Computed values

With ωB97M-V//r2SCAN+rVV10, we obtain for the reaction Si2H6(g) → SiH3* + SiH3* (dissociative adsorption) at the two atoms of one dimer (bare Si and bare Si) on strained Si0.75Ge0.25(001)-(2×1):H, lattice-matched in plane to Si (−1.0%), with the reaction site excluded from the H coverage (2.36 nm² cell) (remark: not checked against measurements; one random arrangement of the alloy) an adsorption energy before reaction (negative if bound) of -0.58 eV and a reaction energy (from the separated reactants to the product) of -2.78 eV.

Calculations on the etch step COF2(g) → COF (on 1 Hf and 1 O) + F (on 2 Hf) (COF2 breaking its C-F bond) on bare amorphous HfO2 (1.19 nm² cell) with ωB97M-V//r2SCAN+rVV10 (remark: not checked against measurements; one patch of a glass that a learned potential made) yield an adsorption energy before reaction (negative if bound) of -1.18 eV and a reaction energy (from the separated reactants to the product) of -2.95 eV.

With RPBE//r2SCAN+rVV10, we obtain for the reaction Si3H8(g) + H* → SiH3* + Si2H6(g) (exchange with a surface group; the molecule's Si atom gives one of its own H atoms to the leaving group, and takes the surface's) at a surface Si atom on Si(001)-(2×1)-H surface, one P atom located just below the surface reaction site (2.36 nm² cell) (remark: not checked against measurements) an adsorption energy before reaction (negative if bound) of 0.49 eV.

Calculations on the etch step (*Ge)2(*GeH)SiH + H2O2(g) → (*Ge)(*GeH)SiH(OH) + *Ge(OH) (H2O2 breaking the Si-Ge back bond; Ge in place of three of the site's Si neighbours) on Si(100)-(2×1):H with one H on each dimer atom (1.18 nm² cell) with r2SCAN+rVV10 (remark: not checked against measurements) yield an adsorption energy before reaction (negative if bound) of -0.30 eV and a reaction energy (from the separated reactants to the product) of -3.74 eV.

Calculations on the reaction SiH2Cl2(g) → SiHCl2* + H* (dissociative adsorption) at the two atoms of one dimer (bare Si and bare Si) on clean Si0.5Ge0.5(001)-2×1 (2.46 nm² cell) with r2SCAN+rVV10 (remark: not checked against measurements; one random arrangement of the alloy) yield an adsorption energy before reaction (negative if bound) of -0.40 eV and a reaction energy (from the separated reactants to the product) of -2.34 eV.

Calculations on the etch step (*O)SiF3 + MeOH(g) → *OH + SiF3(OCH3)(g) (MeOH breaking the last Si-O back bond; once the site has reacted with 2 HF) on hydroxylated α-cristobalite SiO2(101) (4.9 OH/nm², single silanols) (1.63 nm² cell) with HSE06-D3(BJ)//r2SCAN+rVV10 with a CCSD(T) cluster correction (remark: not checked against measurements) yield an adsorption energy before reaction (negative if bound) of -0.74 eV, a reaction energy (from the separated reactants to the separated products) of 0.30 eV, a reaction energy (from the separated reactants to the adsorbed products, before desorption) of -0.32 eV and a desorption energy of the gaseous product of 0.62 eV.

Calculations on the etch step CF3I(g) → CF3 (on 1 O and 1 Ti) + I (on 1 Ti) (CF3I breaking its C-I bond) on bare rutile TiO2(110) (1.15 nm² cell) with r2SCAN+rVV10 (remark: not checked against measurements; sensitive to the slab's thickness) yield an adsorption energy before reaction (negative if bound) of -0.64 eV and a reaction energy (from the separated reactants to the product) of -2.05 eV.

With RPBE//r2SCAN+rVV10, we obtain for the etch step NF3(g) → F (on 1 Ti) + NF2 (on 1 Ti) (NF3 breaking its N-F bond) on unpassivated TiC(100) surface (1.21 nm² cell) (remark: not checked against measurements) an adsorption energy before reaction (negative if bound) of 0.17 eV.

With HSE06-D3(BJ)//r2SCAN+rVV10 with a ωB97M-V cluster correction, we obtain for the etch step (*Ge)SiHF2 + HF(g) → *GeH + SiHF3(g) (HF breaking the last Si-Ge back bond) on H-terminated Ge(111) (one H per surface Ge atom) (1.25 nm² cell) (remark: not checked against measurements) an adsorption energy before reaction (negative if bound) of -0.22 eV, a reaction energy (from the separated reactants to the separated products) of -1.24 eV, a reaction energy (from the separated reactants to the adsorbed products, before desorption) of -1.44 eV and a desorption energy of the gaseous product of 0.20 eV.

Calculations on the reaction SiHCl3(g) → SiHCl2* + Cl* (dissociative adsorption) at the two atoms of one dimer (bare Si and bare Si) on Si0.25Ge0.75(001)-2×1 with co-adsorbed H on surrounding sites (2.51 nm² cell) with HSE06-D3(BJ)//r2SCAN+rVV10 (remark: not checked against measurements; one random arrangement of the alloy) yield an adsorption energy before reaction (negative if bound) of -0.56 eV and a reaction energy (from the separated reactants to the product) of -2.59 eV.

With HSE06-D3(BJ)//r2SCAN+rVV10, we obtain for the reaction O-AlMe(OiPr)* + H2O → O-Al(OH)(OiPr)* + CH4 (co-reactant's ligand exchange; following O-H* + AlMe2(OiPr) → O-AlMe(OiPr)* + CH4; the grafted Al is bonded to two O of the surface) on OH-covered a-InGaZnO4 with 6.9 OH nm⁻² (1.16 nm² cell) (remark: not checked against measurements; one patch of a glass that a learned potential made) an adsorption energy before reaction (negative if bound) of -0.85 eV, a reaction energy (from the separated reactants to the separated products) of -1.33 eV, a reaction energy (from the separated reactants to the adsorbed products, before desorption) of -1.50 eV and a desorption energy of the gaseous product of 0.16 eV.

With RPBE//r2SCAN+rVV10, we obtain for the reaction Hf(NEtMe)4 → Hf(NEtMe)3* + NEtMe* (dissociative adsorption) on β-Si3N4(0001) without adsorbates (1.50 nm² cell) (remark: not checked against measurements) an adsorption energy before reaction (negative if bound) of -2.09 eV and a reaction energy (from the separated reactants to the product, at the best site found) of -2.29 eV.